Computed values

zinc-blende AlP [F-43m], Ni substituting for Al, 1 in 27 / r2SCANh / net spin moment of the cell: 3 μB / largest spin moment on one atom: 1.343 μB
ScAlN₂ [R3m], sulfur substitutional on nitrogen (S_{N}) (next to 4 Sc), on 1 of 16 sublattice sites / AM05 / net spin moment of the cell: 0.996 μB / largest spin moment on one atom: 0.170 μB
alpha-BaZrP₂O₈ [C2/m], fluorine substitutional on oxygen (F_{O}) (site 3 of 3), on 1 of 24 sublattice sites / r2SCAN+D3(BJ) / net spin moment of the cell: 1 μB / largest spin moment on one atom: 0.437 μB
Rb₂SiH₅F [I4mm], neutral missing rubidium atom (v_{Rb}), supercell size: 36 atoms / DD-PBE0 (remark: doubtful) / net spin moment of the cell: 0.500 μB / largest spin moment on one atom: 0.054 μB
orthorhombic BaSi2 [Pnma], Re substituting for Si (site 2 of 3), 1 in 16 / EV93 (remark: doubtful: the moment doesn't fit the electron count, so bands are partly filled on this k-mesh) / net spin moment of the cell: 1.383 μB / largest spin moment on one atom: 0.956 μB
Ga₆PAs₂Sb₃ [P3m1], neutral hydrogen interstitial (Hᵢ), supercell size: 36 atoms / PBEsol (remark: doubtful) / net spin moment of the cell: 0.377 μB / largest spin moment on one atom: 0.018 μB
YHBrI [P6̄m2], hafnium substitutional on yttrium (Hf_{Y}) (site 2 of 2), on 1 of 8 sublattice sites / rev-vdW-DF2 / net spin moment of the cell: 0.971 μB / largest spin moment on one atom: 0.230 μB
Ba4N2FBr [R-3m], S substituting for N, 1 in 8 / vdW-DF2 (remark: doubtful) / net spin moment of the cell: 0.000 μB / largest spin moment on one atom: 0.000 μB
Ga₇Te₁₀ [R32], gold substitutional on gallium (Au_{Ga}) (site 1 of 3), on 1 of 14 sublattice sites / AK13 (remark: doubtful) / net spin moment of the cell: 0.240 μB / largest spin moment on one atom: 0.071 μB
Sc7NiCl12 [R-3], Ca substituting for Sc (next to 6 Cl), 1 in 14 / PBEsol0 / net spin moment of the cell: 1 μB / largest spin moment on one atom: 0.670 μB
SrBi2O6 [P-31m], Ru substituting for Bi, 25% Ru / LDA (remark: doubtful: the moment doesn't fit the electron count, so bands are partly filled on this k-mesh) / net spin moment of the cell: 1.75 μB / largest spin moment on one atom: 1.004 μB
K₅PdO₂Br [P4/mmm], calcium substitutional on potassium (Ca_{K}) (10-fold site), on 1 of 20 sublattice sites / r2SCAN (remark: doubtful) / net spin moment of the cell: 0.908 μB